Calculated properties

* hexagonal phosphorus pentoxide (#161): HSE06 computed minimum vertical gap between the valence and conduction bands 7.74 eV, computed E_gap with SO coupling 7.71 eV [lab value: P4O10 (amorphous): optical gap = 8.6 eV (UV absorption edge)]
* Cs₃Pb₂MgBr₉ (#164): r2SCAN+rVV10 computed minimum vertical gap between the valence and conduction bands 3.26 eV, computed E_gap with SO coupling 2.37 eV
* LiYI4 (P2/m): r2SCAN+rVV10 computed minimum vertical gap between the valence and conduction bands 2.44 eV, computed E_gap with SO coupling 2.14 eV
* TlNbV2O8 (Pnma): r2SCAN computed minimum vertical gap between the valence and conduction bands 2.83 eV, computed E_gap with SO coupling 2.81 eV
* NaTlCo₂Cl₈ (#2): HSE06 computed minimum vertical gap between the valence and conduction bands 2.36 eV, computed E_gap with SO coupling 2.32 eV
* CaZnF₅ (#15): HSE06 computed minimum vertical gap between the valence and conduction bands 1.09 eV
* NH₄B₆PO₁₀(OH)₄·H₂O (#2): HSE06 computed minimum vertical gap between the valence and conduction bands 7.91 eV, computed E_gap with SO coupling 7.91 eV
* KNaPt(CN)4·3H2O (Cc): r2SCAN+rVV10 computed minimum vertical gap between the valence and conduction bands 1.23 eV, computed E_gap with SO coupling 1.13 eV
* LaBiO₃ (#148): HSE06 computed minimum vertical gap between the valence and conduction bands 4.09 eV, computed E_gap with SO coupling 3.93 eV, computed minimum vertical band gap in the presence of SOC 3.93 eV
* C₁₇H₁₈O (#2): r2SCAN+rVV10 computed minimum vertical gap between the valence and conduction bands 3.88 eV
* Na₃LaY₂Se₆ (#12): r2SCAN+rVV10 computed minimum vertical gap between the valence and conduction bands 2.65 eV
* AcBiOSe₂ (#129): HSE06 computed minimum vertical gap between the valence and conduction bands 1.03 eV, computed E_gap with SO coupling 0.48 eV, computed minimum vertical band gap in the presence of SOC 0.48 eV